{"formula": "Ag5Pb2O6", "sg": "P-31m", "xc": "r2SCAN+rVV10", "density of states within about 0.4 eV of the Fermi level [states/eV per atom]": 0.101}
{"formula": "MnTiF6 (manganese fluorotitanate)", "sg": "Fm-3m", "case": "Cl atom occupying a F lattice site (ClF), 1 of 24 replaced", "xc": "r2SCAN+rVV10", "remark": "doubtful: the cells may differ in a second way, such as a distortion that only some of them made, so their differences needn't come from the stated change", "substitution energy [eV]": 1.96}
{"formula": "V5S8", "sg": "C2/m", "case": "Zr substituting for V (site 1 of 3), 1 in 10", "xc": "r2SCAN+D3(BJ)", "net spin moment of the cell [μB]": 17, "largest spin moment on one atom [μB]": 1.983}
{"formula": "Zr2Pd2Au", "sg": "Cmcm", "case": "(001) surface, 4.9 Å thick film", "xc": "hybrid DFT (HSE06)", "remark": "doubtful: it includes the strain energy of another functional's geometry", "surface energy [J/m2]": 1.49}
{"formula": "Hf2GaN", "sg": "P63/mmc", "xc": "rev-vdW-DF2", "remark": "doubtful: it includes the strain energy of another functional's geometry", "formation energy [eV/atom]": -1.33}
{"formula": "SrCaSn", "case": "film with its surfaces parallel to the (110) planes, thickness ~11 Å, Pb replacing the outermost Ca atoms", "xc": "N12-SX", "theoretical band gap [eV]": 0.20}
{"formula": "Mg2In4Ga", "sg": "P1", "case": "Si atom occupying an In lattice site (SiIn) (site 8 of 8), 1 of 16 replaced", "xc": "hybrid DFT (HSE06)", "substitution energy [eV]": 0.91}
{"formula": "CaMg2Cu2", "sg": "I4/mmm", "case": "Co atom occupying a Cu lattice site (CoCu), 1 of 10 replaced", "xc": "DFT-PBEsol", "density of states within about 0.4 eV of the Fermi level [states/eV per atom]": 0.510}
{"formula": "SrAu2In", "sg": "P63/mmc", "xc": "hybrid DFT (HSE06)", "density of states within about 0.2 eV of the Fermi level [states/eV per atom]": 0.369}
{"formula": "CsY2F7", "sg": "Cmmm", "case": "O atom occupying a F lattice site (OF) (site 2 of 3), 1 of 21 replaced", "xc": "HISS", "theoretical gap between filled and empty levels [eV]": 5.235, "net spin moment of the cell [μB]": 1, "largest spin moment on one atom [μB]": 0.900}
{"formula": "Nb6PtAl", "sg": "Pm-3", "case": "neutral missing Nb atom (VNb), 32-atom simulation cell", "xc": "DFT (r2SCAN)", "density of states within about 0.4 eV of the Fermi level [states/eV per atom]": 0.999}
{"formula": "MgCd3S3Se", "sg": "Cm", "case": "neutral missing Cd atom (VCd) (next to 2 S and 2 Se), 48-atom simulation cell", "xc": "DFT (r2SCAN)", "net spin moment of the cell [μB]": 1.989, "largest spin moment on one atom [μB]": 0.368}
{"formula": "Sc3Si5", "sg": "P1", "case": "neutral Si vacancy (8-fold site), 32-atom cell, Si-rich", "xc": "DFT-PBEsol", "formation energy [eV]": 1.30}
{"formula": "TaAu5", "sg": "Amm2", "case": "neutral Au vacancy (site 2 of 5), 36-atom cell, Ta-rich", "xc": "r2SCAN+rVV10", "remark": "doubtful: it includes the strain energy of another functional's geometry", "formation energy [eV]": 1.29}
{"formula": "WC-type ZrSe", "sg": "P-6m2", "case": "(11-20) surface, 10.6 Å thick film", "xc": "DFT-PBEsol", "work function [eV]": 3.48}
{"formula": "UO2Br", "case": "two-dimensional structure", "xc": "DFT-PBEsol", "remark": "doubtful", "work function [eV]": 5.54}
{"formula": "AgCu8In3", "sg": "P3m1", "case": "neutral missing In atom (VIn) (next to 12 Cu and 4 In), 36-atom supercell, referenced to the pure elements", "xc": "DFT (r2SCAN)", "formation energy [eV]": 1.09}
{"formula": "Ba3PtO4", "sg": "I4/mmm", "xc": "DFT (r2SCAN)", "lattice constant a [Å]": 6.404, "lattice constant c [Å]": 7.105}
{"formula": "BiIn2Sb3Te9", "sg": "P1", "case": "neutral F interstitial, 30-atom cell", "xc": "SG4", "density of states within about 0.4 eV of the Fermi level [states/eV per atom]": 0.364}
{"formula": "CoSeBr", "sg": "Pmmn", "xc": "hybrid DFT (HSE06)", "largest spin moment on one atom [μB]": 0.015}
{"formula": "Hf5Si4", "sg": "P63/mcm", "case": "As atom occupying a Si lattice site (AsSi) (8-fold site), 12.5% As doping", "xc": "r2SCAN+SOC", "density of states within about 0.4 eV of the Fermi level [states/eV per atom]": 0.371}
{"formula": "LaPd3RhHg", "sg": "R3m", "xc": "DFT (r2SCAN)", "density [g/cm³]": 11.37, "mean distance to the nearest neighbour [Å]": 2.839, "lattice constant a [Å]": 5.381, "lattice constant c [Å]": 13.31, "mean distance from Pd to its 6 nearest neighbours [Å]": 2.696, "mean distance from Rh to its 6 nearest neighbours [Å]": 2.708}
{"formula": "K2PbZrSe4", "sg": "P2/m", "case": "As substituting for Se (6-fold site), 1 in 16", "xc": "DFT-PBEsol", "remark": "doubtful", "substitution energy [eV]": 1.77}
{"formula": "Ta5Al3C", "sg": "P-31m", "case": "Zn atom occupying an Al lattice site (ZnAl), 1 of 18 replaced", "xc": "BEEF-vdW", "remark": "doubtful: it includes the strain energy of another functional's geometry", "substitution energy [eV]": 0.74}